- orthorhombic copper(I) dicyanamide (Pnma): HSE06 (remark: doubtful: it relaxed to a cell whose proportions differ from the given one's by over 8%) calculated smallest direct gap 4.728 eV